DFT results

r²SCAN+U gives GaInO₆V₂ (P3̄m1) a formation enthalpy of -2.23 eV atom⁻¹.
HSE06 gives AlAs₄GaMn₂O₁₆ (C2) a formation enthalpy of -1.64 eV atom⁻¹.
r2SCAN gives GaO₄Ru (I4₁md) a max. AM spin splitting of 0.68 eV, an average altermagnetic spin splitting of 0.156 eV and an energy of the lowest non-altermagnetic order relative to the lowest altermagnetic order of 18.6 meV per magnetic atom.
HSE06 predicts that BiLa₃O₆ (Cmc2₁) has a calculated VBM–CBM gap of 3.09 eV.
r2SCAN gives BaPt₅Sr₃ (Cmc2₁) a total magnetic moment per atom of 0.00 μ_B/atom.
Measurements on In2S3 (I41/amd) find a cohesive energy of 3.45 eV per atom (heats of formation). Measurements on In2S3 (β, I41/amd) find a density of 4.63 g/cm³ (300 K). r²SCAN+rVV10 gives In2S3 (R3m) a crystallographic density D_x of 4.52 g cm⁻³ and a crystal binding energy relative to isolated atoms of 3.65 eV atom⁻¹.
PBEsol+DMFT at 600 K with a fixed double counting, paramagnetic predicts that FeMnRu₂ (Ama2) (double counting: fixed, bands: pbesol, kelvin: 600) has a gap in the paramagnetic DMFT spectral function of 0.0 eV, a correlation-induced mass enhancement calculated with DMFT of 2.21, a DMFT Sommerfeld coefficient per mole of formula units of 27.4 mJ/(mol K²), a max. long-lived local moment m_z (DMFT, PM phase) of 1.53 μ_B and a maximum instantaneous local moment along a single axis (DMFT) of 2.65 μ_B.
r2SCAN gives Cu₂Zn (Fm3̄m) (along: 1 0 0) a [100] ideal tensile strength of 17.4 GPa and a tensile strain at maximum stress of 24 %.
r2SCAN gives Ga₃LuO₆ (Aea2) a total magnetic moment per atom of 0.00 μ_B/atom.
r²SCAN+DMFT at 600 K with a fixed double counting predicts that CoIrZn2 (I4/mmm) (double counting: fixed, bands: r2scan, kelvin: 600) has a magnetic-ion character at the poorer band edge in DMFT, set to 0 if gapless or if a wide band determines the gap of 0.00 %.
PBEsol+DMFT at 600 K with a fixed double counting, paramagnetic predicts that Ga₄Nb (Im3̄m) (double counting: fixed, bands: pbesol, kelvin: 600) has a gap in the paramagnetic DMFT spectral function of 0.0 eV, a correlation-induced mass enhancement calculated with DMFT of 1.10, a DMFT Sommerfeld coefficient per mole of formula units of 15.2 mJ/(mol K²), a max. long-lived local moment m_z (DMFT, PM phase) of 0.30 μ_B and a maximum instantaneous local moment along a single axis (DMFT) of 1.71 μ_B.
PBEsol predicts that Al₃Cu₈HfTi₄ (Pm3̄m) has a largest site-resolved magnetic moment of 0.24 μ_B, a saturation magnetisation μ_0M_s of 0.07 T and an absolute value of the spin polarization at E_F of 6 %.